At the r2SCAN meta-GGA level, perovskite SrHfS3 in Pnma shows an elastic shear modulus of 43 GPa and a Young modulus of 110 GPa. According to an optimally tuned hybrid with spin-orbit coupling, SrLaAlGeO6 in R3, #146 has a theoretical electronic band gap of 6.12 eV.